DFT results

According to LAK on r2SCAN geometries, an O atom (bonded to 2 In, 1 Ga and 1 Zn; 3.05 Å from the defect) at an O vacancy holding one H (charge -1; as H on metal; the missing O was bonded to 2 In and 1 Ga; nearest metals Ga at 1.7 Å, In at 2.6 Å, Ga at 3.2 Å, Zn at 3.3 Å and In at 3.5 Å) in amorphous InGaZnO4 of low density (4.75 g/cm³) (remark: such values missed their lab check; a learned potential made the glass; it may ionize in a larger cell; metals trap two of the electrons, and in HSE06 such forms are almost never as stable as charge +1) has a ¹⁷O quadrupolar coupling constant C_Q of -1.62 MHz.
At the r2SCAN+rVV10 level, a surface Ru atom (bonded to 9 Ru, and to Hf of the adsorbate; level with the adsorbate-free surface's top heavy atom) beside the adsorbed product of the step HfCl4 → HfCl3* + Cl* on bare Ru(0001) slab (coverage 0.99 × 10¹⁴ cm⁻²) (remark: the product may have lower forms) shows a shortest Ru–Ru bond length of 2.58 Å, a max. Ru-Ru bond distance of 2.79 Å and a distance from surface Ru to the bonded Hf atom of the adsorbate of 2.53 Å.
At the r2SCAN+rVV10//rev-vdW-DF2 level, *MoBr2 + *H → *MoBr + *HBr on Mo(110) (remark: this method puts whole depositions too far uphill) shows a ΔE_rxn (species adsorbed separately) of 2.63 eV.
At the transition-state theory on optB88-vdW//r2SCAN+rVV10 level, the reaction Si(nBu)(OH)3 → C4H11O3Si* + H* (by O-H scission, opening one of the surface's Si-O bonds; Si(nBu)(OH)3 = butyltrihydroxysilane) on methylated amorphous SiO2 (a model of SiOCH), with 2.8 Si-CH3 and 1.4 OH per nm² (1.45 nm² cell, gas at 10 Pa) (remark: r2SCAN+rVV10 missed its lab check on sticking probabilities; one patch of a glass that a learned potential made; the slab may have a lower form) shows an Arrhenius activation energy of the surface reaction starting from the adsorbed state at 250 °C of 0.92 eV, a log10(k/s⁻¹) from the adsorbed state at 250 °C of 3.6, a log10 of the backward rate constant (s⁻¹) at 250 °C of 1.6 and a log10 of the gross forward rate per site in s⁻¹ at 250 °C, not corrected for the reverse reaction of 0.2.